With HSE06 on r²SCAN geometries, we obtain for an O atom (bonded to 1 In, 1 Ga and 1 Zn at 1.85 to 2.30 Å) in a-In–Ga–Zn–O with cation ratio In:Ga:Zn = 1:3:6 (defect-free, melt-quenched sample 4) (remark: such values missed their lab check; a learned potential made the glass) a quadrupole coupling C_Q of ¹⁷O of 4.33 MHz.

With scalar-relativistic r²SCAN, we obtain for an isolated neutral He–Sr atom pair (lowest-lying state found, measured from the free-atom dissociation limit) (remark: not checked against measurements) an interaction energy (0.3 Å apart) of 683.7 eV, an interaction energy (0.35 Å apart) of 495.6 eV, an interaction energy (0.4 Å apart) of 368.5 eV, an interaction energy (0.45 Å apart) of 277.2 eV, an interaction energy (0.5 Å apart) of 210.4 eV and an interaction energy (0.6 Å apart) of 125.2 eV.